First-principles data

PBEsol gives the Zn$_{4}$SSe$_{2}$Te (11$\bar{2}$0) surface [P3m1, trigonal] (6.0 Å thin film) a calculated band gap of 2.22 eV.
PBE gives GeSi2N4 [I-42d] a calculated band gap of 3.11 eV.
PBE gives the (11-20) surface of Ni2AsSb [P-6m2] (9.4 Å film) a calculated band gap of 0.00 eV.
r²SCAN gives a (11$\bar{2}$0)-oriented surface of indium bismuthide (InBi) [P6$_{3}$/mmc, hexagonal] (4.3 Å thin film) a calculated band gap of 0.00 eV.